First-principles data

| Compound | Method | Lowest-energy charge state for a mid-gap Fermi level [e] |
|---|---|---|
| an adatom of K on free-standing monolayer 2H-WSe2 | r2SCAN+rVV10 | 1 |
| S_W defect in freestanding single-layer 2H-WS2 at +4% biaxial strain | rev-vdW-DF2 | 0.00 |